{"compound": "clean (1-102) facet of α-phase Al2O3", "system": "ordered monolayer of the phosphonic acid C4H11O3P (R-PO(OH)2 → RPO3H* + H*, R = butyl, H* on a surface anion), 4.11 molecules per nm², 1 per cell", "method": "rev-vdW-DF2", "remark": "this kind of calculation missed its lab check; such changes were mostly too negative", "Φ_coated − Φ_uncoated (step in E_vac at zero band bending) [eV]": -1.19}
{"compound": "zinc-blende ZnS", "space_group": "F-43m", "system": "Li on Zn's site, with the pure elements as reservoirs", "method": "r2SCAN with HSE06 band edges", "remark": "not checked against measurements", "formation energy ΔEf with the Fermi level at the center of the bandgap [eV]": -0.44, "most stable charge state with the Fermi level at midgap [e]": -1}
{"compound": "metathesis reaction TaBr5 + SiH(CH3)3 → TaHBr4 + SiBr(CH3)3 in the gas phase", "method": "transition-state theory with Eckart tunneling on PW6B95-D3(BJ)//ωB97X-D3(BJ)", "remark": "not checked against measurements", "common logarithm of the high-pressure limiting rate coefficient in cm³ molecule⁻¹ s⁻¹ at 100 °C": -20.6, "common logarithm of the high-pressure limiting rate coefficient in cm³ molecule⁻¹ s⁻¹ at 200 °C": -19.5, "common logarithm of the high-pressure limiting rate coefficient in cm³ molecule⁻¹ s⁻¹ at 300 °C": -18.7, "common logarithm of the high-pressure limiting rate coefficient in cm³ molecule⁻¹ s⁻¹ at 400 °C": -18.1}
{"compound": "zircon-type hafnium silicate", "system": "Al incorporated on the Si sublattice next to F incorporated on the O sublattice, in its lowest form at each charge", "method": "HSEsol", "remark": "the supercell may bias an open shell's anisotropy; not checked against measurements", "rate of change of the formation energy with equibiaxial tensile strain in (001), charge +1, Fermi level at the top of the valence band [meV/%]": -45, "minimum ∂E_form/∂ε over orientations, uniaxial tension along [100] with lateral relaxation, charge state +1, Fermi level at Ev [meV/%]": -22, "maximum strain derivative of the defect formation energy over orientations, uniaxial tension along [100], charge state +1, Fermi level at the VBM [meV/%]": -21}
{"compound": "initially clean Al(111) surface with H at a coverage of 7.3 × 10¹⁴ cm⁻²", "system": "recoil ejection of AlH from the surface, kick along the outward normal to the group AlH as a whole, which has 2 Al-Al and 3 Al-H bonds to the surface and whose Al lies 1.58 Å below the highest atom, 0.83 nm² cell at 0 K", "method": "r²SCAN", "remark": "this method missed its lab check on differences between elements' cohesive energies", "frozen-fragment dissociation energy for loss of neutral AlH [eV]": 4.77}
{"compound": "product complex of the gas-phase abstraction Ir(Me-amd)(CO)2 + NH2 → Ir(CH3NC(CH3)NCH2)(CO)2 + NH3", "system": "doublet; Me-amd: N,N'-dimethylacetamidinate", "method": "r2SCAN-D4//ωB97X-D3(BJ)", "remark": "not checked against measurements", "enthalpy at 298 K with respect to the infinitely separated reactants [kJ/mol]": -117.8}
{"compound": "monoclinic zirconia", "system": "Ca incorporated on the Zr sublattice next to the H interstitial, charge 0, spin 1/2, about C1 symmetry, nucleus: Ca with 1 H at 2.21 Å and 7 O at 2.22 to 2.50 Å, part of the defect, 2.5 Å from the atom with the most spin", "method": "HSE06", "remark": "this charge is never the stable one; the isotropic part lacks core polarization", "isotropic hyperfine coupling constant a_iso of ⁴³Ca [MHz]": -0.26, "anisotropic ⁴³Ca hyperfine constant b (A∥ = a + 2b) [MHz]": -1.16}
{"compound": "bare (110) facet of InP", "system": "band of the Hf-P stretch of P bonded to Hf and three In (mixed with the symmetric Hf-Cl stretch of Cl bonded to Hf and In; motion of the slab's own bonds; one mode per cell) at the reacting site after the step HfCl4 → HfCl3* + Cl*, 1.5 nm² cell", "method": "rev-vdW-DF2", "remark": "the product may have lower forms", "average length of the stretching bonds [angstrom]": 2.488}
{"compound": "SiO2/Si(001) under 1.5% biaxial compressive strain", "system": "Si atom (bonded to 3 Si at 2.37 Å; 2.2 Å from the defect's centre; 3.3 Å into the Si from the interface) at a Si vacancy (charge -2; 2.1 Å into the Si from the interface) in a stack", "method": "PBEsol ΔSCF on HSE06 geometries", "remark": "atoms' shifts narrowly missed their lab check; one small model of the interface; the frozen core made Si's shifts 12% too large in test molecules", "Si 2p CLS vs. the same atom with the defect absent [eV]": -1.30, "initial-state part of the defect-induced Si 2p BE shift (same atom, with vs. without the defect) [eV]": -1.21, "final-state contribution to the Si 2p core-level shift relative to the same atom without the defect [eV]": -0.09}
{"compound": "gaseous Zn(OtBu)2", "system": "name: bis(tert-butoxo)zinc", "method": "G0W0@ωB97X-D3(BJ)//ωB97X-D3(BJ)", "remark": "not checked against measurements", "IE of occupied level 14, numbered from the top with degenerate levels merged [eV]": 17.0, "IE of occupied level 15, numbered from the top with degenerate levels merged [eV]": 17.3, "IE of occupied level 16, numbered from the top with degenerate levels merged [eV]": 17.4, "IE of occupied level 17, numbered from the top with degenerate levels merged [eV]": 17.4, "IE of occupied level 18, numbered from the top with degenerate levels merged [eV]": 18.2, "IE of occupied level 19, numbered from the top with degenerate levels merged [eV]": 18.8}
{"compound": "surface reaction CH2C(O)CHC(O)O* + O* ⟶ CHC(O)CHC(O)O* + OH* on the Rh(100) slab", "method": "rev-vdW-DF2", "remark": "not checked against measurements", "energy change of the surface reaction, each species adsorbed on its own [eV]": 0.24}
{"compound": "Mg and Hf co-doped wurtzite AlN (8.33% and 8.33% of cation sites, respectively)", "system": "(0001) film at +1% biaxial strain, one quasi-random Al40Mg4Hf4N48 cell, uniform polarization reversal through the layered hexagonal structure", "method": "LDA", "remark": "not checked against measurements", "ΔEsw (switching barrier) [meV per formula unit]": 223.7, "E_reversed − E_initial (dopants fixed in place) [meV per formula unit]": 2.8, "Ps along c (ΔP/2) [μC/cm²]": 118.8}
{"compound": "solid Gd(C9H19N2)(C5Me5)2 (C9H19N2 has SMILES CCC(=NC(C)C)[N-]C(C)C)", "system": "molecular crystal, space group P21/c, 4 formula units per primitive cell, hypothetical packing copied from the Y analogue", "method": "PBE0-D4//rev-vdW-DF2", "remark": "the same calculation in rev-vdW-DF2 missed its lab check on differences between like compounds", "static energy of sublimation ΔE_sub, phonons and molecular vibrations excluded [kJ/mol]": 121.9, "sublimation enthalpy at 298 K from the static energy with a −2RT correction [kJ/mol]": 116.9, "DFT-D4 dispersion term in the electronic sublimation energy [kJ/mol]": 145.0}
{"compound": "scandium trialuminide", "space_group": "Pm-3m", "system": "Br at a vacancy trap on the Al sublattice, Br next to 4 Sc and 8 Al, including the vacancy's formation, Br taken from HBr with release of H2, removed Al referred to the pure element", "method": "RPBE on rescaled r2SCAN geometries", "remark": "not checked against measurements", "energy of solution ΔE_sol (ZPE not included) [eV]": 2.61, "solution energy including r2SCAN zero-point energy [eV]": 2.60}
{"compound": "amorphous multicomponent oxide with In, Ga and Zn cations in a mole ratio of 1:3:6", "system": "O atom (bonded to 4 Zn; 3.28 Å from the defect) at an O vacancy with one H 2.4 Å away (charge -1; as H on metal; the missing O was bonded to 2 In, 1 Ga and 1 Zn; the metals nearest to the vacant site are In at 1.7 Å, Ga at 1.9 Å, Zn at 2.3 Å, In at 2.6 Å and Zn at 3.4 Å)", "method": "LAK on r2SCAN geometries", "remark": "such values missed their lab check; a learned potential made the glass; it may ionize in a larger cell; metals trap two of the electrons, and in HSE06 such forms are almost never as stable as charge +1", "C_Q(¹⁷O) [MHz]": -1.71}
{"compound": "hydroxylated α-cristobalite SiO2(101) (single silanols, 4.9 OH/nm²)", "system": "gain peak (mostly the bend of OH bonded to Si) in the infrared difference spectrum (after less before, reacting groups only, field normal to the surface, 20 cm-1 line width) of the step O-H* + Hf(OEt)4 → O-Hf(OEt)3* + EtOH, 1.6 nm² cell", "method": "r2SCAN+rVV10", "remark": "not checked against measurements; the product may have lower forms", "IR band strength gained per cell, quoted for a single line with the same peak height [km/mol]": 6.8}
{"compound": "am-In2O3", "system": "O atom (bonded to 3 In; 2.77 Å from the defect) at interstitial H (charge -1; as H on metal; nearest metals In at 1.9 Å, In at 2.0 Å, In at 2.8 Å, In at 3.0 Å and In at 3.3 Å)", "method": "HSE06 on r2SCAN geometries", "remark": "such values missed their lab check; a learned potential made the glass; usually not the lowest form at this charge", "C_Q(¹⁷O) [MHz]": 4.80}
{"compound": "gas-phase protolytic ligand exchange between ZrF4 and CH3CH(CH3)OH forming Zr(CH3CH(CH3)O)F3 and HF", "method": "CCSD(T)//ωB97X-D3(BJ)", "remark": "the same calculation in ωB97M-V missed its lab check on activation energies; the saddle lies below the separated products; its basis overbinds saddles with such heavy atoms, so the barrier is probably too low", "activation enthalpy at 298 K relative to the separated reactants on the singlet surface [kJ/mol]": -16.5}
{"compound": "gaseous LaH(tBu)2", "system": "name: bis(tert-butyl)hydridolanthanum", "method": "binary-encounter-Bethe (BEB) theory on Hartree-Fock orbitals with an ωB97M-V threshold", "remark": "not checked against measurements", "total cross section for ionization by electron impact at 50 eV [Å²]": 27.2, "total cross section for ionization by electron impact at 70 eV [Å²]": 28.4, "total cross section for ionization by electron impact at 100 eV [Å²]": 27.3, "total cross section for ionization by electron impact at 200 eV [Å²]": 21.2, "total cross section for ionization by electron impact at 500 eV [Å²]": 12.2, "total cross section for ionization by electron impact at 1000 eV [Å²]": 7.36}
{"compound": "cassiterite (tin dioxide)", "system": "Al incorporated on the Sn sublattice next to F incorporated on the O sublattice, charge +1, spin 1/2, about Cs symmetry, nucleus: O with 1 Al at 1.93 Å and 2 Sn at 2.09 to 2.11 Å, 2.66 Å from the atom with the most spin, mean of 2 alike", "method": "r2SCAN on HSE06 geometries", "¹⁷O quadrupole coupling constant [MHz]": 4.97, "N↑ − N↓ in the atom's Voronoi cell [electrons]": 0.082}
{"compound": "trimolybdenum silicide", "space_group": "Pm-3n", "system": "Co solute, rich limits set by the pure elements or spontaneous vacancies, ignoring other compounds", "method": "RPBE on r2SCAN geometries", "remark": "the same calculation in r2SCAN missed its lab check; this route is in doubt", "activation energy for Mo-vacancy-mediated diffusion at equilibrium under Mo-rich conditions, referenced to the most stable site [eV]": 4.60, "equilibrium activation energy for diffusion by the Mo vacancy mechanism, relative to its most stable site (Si-rich limit) [eV]": 3.34}
{"compound": "a-InGaZnO4 surface with an areal OH density of 6.9 × 10¹⁴ cm⁻²", "system": "reaction O-H* + GaCl3 → O-GaCl2* + HCl (first ligand exchange), 1.16 nm² cell", "method": "r2SCAN+rVV10", "remark": "one patch of a glass that a learned potential made", "slab HOMO energy vs. vacuum before reaction [eV]": -5.86, "pre-reaction slab LUMO (vs. vacuum) [eV]": -3.99, "vacuum-referenced highest occupied level of the reacted slab once any volatile product has desorbed [eV]": -6.77, "vacuum-aligned lowest empty level of the slab after reaction and purge of any gaseous product [eV]": -4.94}
{"compound": "an uncharged 180° domain wall in an SnS-type monolayer of Ge2STe (Ge and S above, Ge and Te below)", "system": "started on a row with an upper metal, two walls per 6 cells", "method": "PBEsol", "remark": "not checked against measurements; the wall may be at a saddle, and functionals differ widely", "domain wall energy (negative if stripe domains are favored) [meV/Å]": 55.87, "max. polar off-centering between DWs divided by the monodomain value": 0.96}
{"compound": "S3SeZn4", "space_group": "P-43m", "system": "Be incorporated on the Zn sublattice, an ordered alloy", "method": "r2SCAN with HSE06 band edges", "only thermodynamically stable charge state [e]": 0.00}